| Crystal | Space group | System | Method | Remark | Result |
|---|---|---|---|---|---|
| 4H-SiC | P63mc | P on Si's site next to interstitial C, 4H polytype, charge +1, Cs symmetry, local vibrational mode: the 4th highest of 4, in a phonon gap | r²SCAN | the ground state's spin is unsure | fractional contribution of the defect's carbon atom to the kinetic energy of the mode 0.17; fraction of the mode's kinetic energy on one C atom 1.36 Å from the defect C atom 0.17; higher of the kinetic energy distribution (KED) fractions for the 2 silicon atoms 1.79 Å from the defect's carbon 0.09; fraction of the mode's kinetic energy on a Si atom 1.79 Å from the defect's C atom (smaller fraction of 2 such atoms) 0.09; mode KE fraction on one nearby Si 0.09; fractional contribution of the defect's phosphorus atom to the kinetic energy of the mode 0.09 |
| α-quartz SiO2 | P3221 | B on Si's site next to interstitial H, charge 0, C1 symmetry, local vibrational mode: the 3rd highest of 7 | r²SCAN | - | fractional contribution of the defect's boron atom to the kinetic energy of the mode 0.50; fraction of the mode's kinetic energy on an O atom 1.37 Å from the defect's B (larger fraction of 2 such atoms) 0.15; modal KE fraction (O neighbour, 1.38 Å from defect B) 0.13; proportion of the vibrational mode's kinetic energy carried by an O neighbour 1.37 Å away from the B of the defect (lesser share of 2 such neighbours) 0.07; angle of the mode eigenvector to the crystallographic c axis at the defect's boron atom 66 ° |
| silicon | - | H–Zn complex (H_{i}–Zn_{Si}), charge -1, Cs symmetry, local vibrational mode: the highest of 2, mainly a stretch of Si-H | r²SCAN | - | fractional contribution of the defect's hydrogen atom to the kinetic energy of the mode 0.98; fraction of the mode's kinetic energy on a Si atom 1.50 Å from the defect's H atom 0.02; displacement angle θ relative to ⟨111⟩ (defect H) 6 ° |
| monoclinic hafnium dioxide | P21/c, No. 14 | N–Si complex (N_{i}–Si_{Hf}), charge +3, C1 symmetry, local vibrational mode: the 4th highest of 4 | r²SCAN | may lie within the host's longitudinal optical band | fractional contribution of the defect's silicon atom to the kinetic energy of the mode 0.21; modal KE fraction (O neighbour, 1.70 Å from defect Si) 0.19; modal KE fraction (O neighbour, 1.38 Å from defect N) 0.09; mode KE fraction on one nearby O 0.06; modal KE fraction (O neighbour, 1.72 Å from defect Si) 0.05; modal KE fraction (O neighbour, 1.44 Å from defect N) 0.04 |
| wurtzite GaN | P63mc | interstitial H next to interstitial N, charge 0, C1 symmetry, local vibrational mode: the 4th highest of 8, mainly a stretch of N-N | r²SCAN | - | fractional contribution of the defect's nitrogen atom to the kinetic energy of the mode 0.49; modal KE fraction (N neighbour, 1.02 Å from defect H) 0.49; angle of the mode eigenvector to the crystallographic c axis at the defect's nitrogen atom 49 ° |
| β-silicon nitride | - | H–B complex (H_{i}–B_{Si}), charge 0, C1 symmetry, local vibrational mode: the 3rd highest of 4, mainly a stretch of N-B | r²SCAN | may lie within the host's longitudinal optical band | fractional contribution of the defect's boron atom to the kinetic energy of the mode 0.41; modal KE fraction (N neighbour, 1.47 Å from defect B) 0.23; fractional contribution of the defect's hydrogen atom to the kinetic energy of the mode 0.06; modal KE fraction (N neighbour, 1.50 Å from defect B) 0.04; modal KE fraction (N neighbour, 1.52 Å from defect B) 0.02; angle of the mode eigenvector to the crystallographic c axis at the defect's boron atom 78 ° |